First-principles data

YNi3Cu2 (P6/mmm), Co substituting for Cu, 1 in 12
functional: PBEsol
remark: doubtful
M_tot per cell: 1.93 μB

tetragonal zircon VBiO4 (I41/amd), Si_{Bi}, 1-in-6 replacement
functional: PBEsol
M_tot per cell: 1 μB
maximum spin magnetic moment on a single atom: 0.831 μB

Cs2LuAgCl6 (Fm-3m), neutral Cs vacancy, 40-atom cell
functional: r2SCAN+D3(BJ)
M_tot per cell: 1 μB
maximum spin magnetic moment on a single atom: 0.117 μB

LiO2 (P21/c), neutral V_{O} (4-fold site), 24-atom supercell
functional: LDA
M_tot per cell: 1.917 μB
maximum spin magnetic moment on a single atom: 0.381 μB

NiBiF5 (C2/c), Al substituting for Ni, 1 in 4
functional: r2SCAN
remark: not the ground state
M_tot per cell: 5 μB
maximum spin magnetic moment on a single atom: 1.555 μB

Ca2CoSi2O7 (P-421m), Na substituting for Ca, 1 in 8
functional: r2SCAN
M_tot per cell: 13 μB
maximum spin magnetic moment on a single atom: 2.663 μB

AuNa3O2 (P42/mnm), Cd_{Au}, 1-in-8 replacement
functional: PBEsol
M_tot per cell: 1 μB
maximum spin magnetic moment on a single atom: 0.127 μB

CrVO4-type InPO4, Pb_{In}, 1-in-8 replacement
functional: r2SCAN+rVV10
M_tot per cell: 1 μB
maximum spin magnetic moment on a single atom: 0.220 μB

AgP2BiS6 (P-1), Ti_{Bi}, 1-in-4 replacement
functional: PBEsol
M_tot per cell: 1 μB
maximum spin magnetic moment on a single atom: 0.730 μB

YBaBSe4 (P21/m), Cl_{Se} (site 1 of 3), 1-in-16 replacement
functional: PBEsol
M_tot per cell: 1 μB
maximum spin magnetic moment on a single atom: 0.210 μB

AgKCsSb (P21/m), neutral Sb_{i}, 32-atom supercell
functional: CAM-B3LYP
M_tot per cell: 1 μB
maximum spin magnetic moment on a single atom: 0.251 μB

K2CoV2O7 (P-421m), F substituting for O (next to 2 V), 1 in 14
functional: PBEsol
M_tot per cell: 5 μB
maximum spin magnetic moment on a single atom: 2.198 μB

CuCo3N (Pm-3m), neutral V_{N}, 35-atom supercell
functional: HSE06
M_tot per cell: 36.94 μB
maximum spin magnetic moment on a single atom: 1.877 μB

LiCs2PO4 (Cmc21), neutral V_{Li}, 32-atom supercell
functional: r2SCAN+rVV10
M_tot per cell: 1 μB
maximum spin magnetic moment on a single atom: 0.176 μB

SiO2 (Pnnm), Al substituting for Si, 1 in 16
functional: r2SCAN
M_tot per cell: 1 μB
maximum spin magnetic moment on a single atom: 0.299 μB

Bi2Sr3S4Te2 (R-3m), neutral Bi_{Te}, 33-atom supercell
functional: r2SCAN+D3(BJ)
remark: doubtful: the moment doesn't fit the electron count, so bands are partly filled on this k-mesh
M_tot per cell: 0.556 μB
maximum spin magnetic moment on a single atom: 0.111 μB